DFT results

Task: estimate the r2SCAN + spin-orbit coupling result for Ni5Rh2Pt5 in C2/m.
Answer: Rh orbital magnetic moment (spin quantization axis along [0.24 0 1]) 0.073 μ_B and Rh orbital moment for magnetization along the b axis 0.050 μ_B

Q: What does r²SCAN give for Ge1 Ir2 Mg4 Si1 in P-6m2, No. 187?
A: The VLT (10 nm film) is 29 %.

Task: estimate the r2SCAN+rVV10 result for ZnGa2O4 (100) (Fd-3m) with a NdHg (100) (Pm-3m) overlayer.
Answer: interfacial dipole energy -1.49 eV

Q: What does r²SCAN give for Ir-193 Moessbauer spectrometry of Ir1 Ni3 in C2/m, No. 12?
A: The Ir Mössbauer ΔE_Q is -0.58 mm/s, the EFG tensor eigenvalue V_zz for Ir is -3.52 ×10²¹ V/m² and the iridium electric field gradient (EFG) asymmetry parameter is 0.67.

Task: estimate the PBE0 result for H_{i} in rhombohedral LaAlO3.
Answer: E(1+/1-) - E_VBM 4.69 eV

Q: What does HSE06 + spin-orbit coupling give for conduction-band electrons in B4 Ga3 La1 O12 in R32, No. 155?
A: The thermopower S with 1e+18 carriers/cm³ at 300 K is -475 μV/K, the thermopower S with 1e+19 carriers/cm³ at 300 K is -287 μV/K, the thermopower S with 1e+20 carriers/cm³ at 300 K is -150 μV/K and the thermopower S with 1e+21 carriers/cm³ at 300 K is -47 μV/K.

Q: What does r2SCAN with HSE06 band edges give for Cl_{O} in monteponite (CdO) (at the defect's most favorable μ limit) (remark: further charges may be stable)?
A: The defect formation energy at mid-gap is -0.24 eV.

Q: What does r²SCAN give for Al22Zr78 glass (remark: a learned potential made the glass)?
A: The elastic modulus is 68.909 GPa.

Task: estimate the r²SCAN result for Au-197 Moessbauer spectrometry of Au1 F1 Ni1 in Cmc21, No. 36.
Answer: Au Mössbauer ΔE_Q 3.73 mm/s, EFG tensor eigenvalue V_zz for Au 34.1 ×10²¹ V/m² and gold electric field gradient (EFG) asymmetry parameter 0.45

Task: estimate the r2SCAN with HSE06 band edges result for O_{N} in H1 N1 Sr1 in Pnma, No. 62 (at the defect's most favorable μ limit).
Answer: E_f(q = +1, E_F = E_VBM) -0.40 eV

Q: What does r²SCAN give for K3 O7 Sc1 Si2 in P63/mmc, No. 194 (calculated at 300 K)?
A: The κ_L along c is 2.1 W m⁻¹ K⁻¹.

Q: What does r2SCAN + spin-orbit coupling give for TaMn2FeC in P4/mmm?
A: The Mn orbital magnetic moment (spin quantization axis along c) is 0.020 μ_B and the m_L(Fe) with spins along the a direction is 0.036 μ_B.

Task: estimate the r2SCAN + spin-orbit coupling result for Cr1 Pd9 V2 in P4/mmm, No. 123.
Answer: magnetocrystalline anisotropy constant 0.011 MJ/m³ and magnetocrystalline energy 0.0040 meV per magnetic atom

Task: estimate the r²SCAN result for Fe2 Pd2 Pt1 Rh1 in Pmc21, No. 26.
Answer: EFG tensor eigenvalue V_zz for Pt -3.05 ×10²¹ V/m² and platinum electric field gradient (EFG) asymmetry parameter 0.69

Q: What does HSE06 + spin-orbit coupling give for Hf2 N2 Se1 in P63/mmc, No. 194?
A: The Seebeck coefficient S_a of the undoped material at 600 K is -290 μV/K and the Seebeck coefficient S_a of the undoped material at 900 K is -220 μV/K.

Q: What does r2SCAN+rVV10 with HSE06 band edges give for Ge_{Sb} in Ba1 F12 Sb2 in P-1, No. 2 (at the defect's most favorable μ limit) (remark: further charges may be stable)?
A: The defect formation energy at mid-gap is 0.41 eV.

Task: estimate the r2SCAN+rVV10 result for AuCl in I41/amd.
Answer: EFG tensor eigenvalue V_zz for Au -31.4 ×10²¹ V/m², gold electric field gradient (EFG) asymmetry parameter 0.07, magnitude of C_Q(Au) 416 MHz and highest Au NQR frequency 208 MHz

Q: What does r²SCAN give for Mo1 Ni4 Pt3 in Immm, No. 71?
A: The molybdenum electric field gradient (EFG) asymmetry parameter is 0.89.

Task: estimate the r2SCAN with HSE06 band edges result for Ca_{W} in Ca3 O6 W1 in R-3, No. 148 (3b (0 0 0.5), allowed μ_i giving the lowest defect E_form) (remark: further charges may be stable).
Answer: defect formation energy at mid-gap 5.44 eV

Task: estimate the r²SCAN result for Mn1 Nb6 Ru1 in I4/mmm, No. 139.
Answer: average spin moment per Mn atom including induced moments 1.59 μ_B

Task: estimate the r²SCAN result for BaCaAg2Au2 in P-3m1.
Answer: EFG tensor eigenvalue V_zz for Au 18.0 ×10²¹ V/m² and gold electric field gradient (EFG) asymmetry parameter 0.00

Q: What does r²SCAN give for Fe1 Ni1 Sc1 Zr1 in P4mm, No. 99?
A: The Curie temperature T_C is 501 K, the mean-field transition temperature T_MF is 634 K, the Curie-Weiss temperature θ_CW is 634 K and the magnon band width is 670 meV.

Task: estimate the r²SCAN result for Au6 Hf1 Pd1 in C2/m, No. 12.
Answer: palladium electric field gradient (EFG) asymmetry parameter 0.01

Task: estimate the r²SCAN result for Ga3 Pt5 in Cmmm, No. 65.
Answer: lowest-energy plasmon 17.46 eV and bandwidth of hyperbolic dispersion 0.00 eV